Calculated properties

Task: estimate the LAK with a full core hole on r²SCAN geometries result for an O atom (neighbours Ga at 1.86 Å (which has 4 O), In at 2.10 Å (5 O), In at 2.15 Å (5 O)) in a-InGaZnO4 obtained at a quenching rate of 270 K ps⁻¹ (defect-free, quenched sample 1, 1 eV broadening, energy scale calibrated to ZnO's measured peak) (remark: not checked against measurements; a learned potential made the glass).
Answer: O K-edge XANES peak height (absolute cross section, peak 1 of 4) 0.76 Mb, O K-edge XANES peak height (absolute cross section, 2nd of 4 peaks) 1.01 Mb, O K-edge absorption cross section at the 3rd of 4 peaks 0.50 Mb and O K-edge NEXAFS peak height (absolute cross section, 4th of 4 peaks) 0.29 Mb